orthorhombic MoTaTi [Imma, orthorhombic] / PBEsol / unit cell dimension a: 5.074 Å / b: 5.320 Å / cell parameter along the c axis: 7.316 Å / crystallographic density Dx: 10.92 g/cm^3 / mean nearest-neighbour (NN) spacing: 2.713 Å / shortest bond length from Ti to its first coordination sphere: 2.593 Å